First-principles data

crystal, symmetry, theory, remark, result
tetragonal In2Al3N4P, I-4m2, PET-OMAD-S (machine-learned potential), -, shear modulus (Hill average) 31.94 GPa; Young's modulus (Hill average) 89.21 GPa; elastic constant C11 220.4 GPa; elastic constant C12 92.69 GPa; elastic constant C13 123.6 GPa; elastic constant C33 173.3 GPa
cubic Mn3Pb, Pm-3m, r2SCAN meta-GGA, not the ground state; doubtful, shear modulus (Hill average) 26.54 GPa; Young's modulus (Hill average) 70.03 GPa; elastic constant C11 90.92 GPa; Poisson's ratio (Hill average) 0.319; longitudinal speed of sound in a polycrystal 3.435 km/s; transverse speed of sound in a polycrystal 1.770 km/s